Formula & Case & Theory & Normal translational energy of SiCl₃ at t = 20.59 fs [eV] & Normal translational energy of SiCl₃ at t = 44.79 fs [eV] & Normal translational energy of SiCl₃ at t = 73.39 fs [eV] & Normal translational energy of SiCl₃ at t = 112.99 fs [eV] & Normal translational energy of SiCl₃ at t = 194.39 fs [eV] \\
\hline
dimerized Si(100) (2×1) precovered with one H per dimer atom and loaded with an additional 5.1 HCl per nm² & recoil ejection of SiCl3 from the surface, kick along the outward normal to the group SiCl3 as a whole, which has 1 Si-Si bond to the surface and whose Si lies 1.07 Å below the highest atom, 1.18 nm² cell at 0 K, one trajectory after a recoil of 4.402 eV & r2SCAN molecular dynamics & 3.76 & 2.69 & 1.63 & 0.64 & 0.14 \\